added oxygen atom in amorphous Ta$_{50}$N$_{32}$O$_{18}$, without quantum tunnelling, averaged across cells by RPBE + harmonic transition-state theory on rescaled r2SCAN geometries and vibrations (remark: not checked against measurements; the glass itself settled at a site, which makes this unsure; a most stable site has a host atom moved to another place, and a lower one may have been missed; the chain of hops may not join up in DFT; exchange with the host's own atoms wasn't searched, and may be easier; for H in metallic glasses such barriers are mostly above the measured ones; a learned potential made the glass; may be off by several orders of magnitude) => log10 of the diffusivity in m²/s (25 °C) -45.0, log10 of the diffusivity in m²/s (100 °C) -37.2, log10 of the diffusivity in m²/s (400 °C) -23.6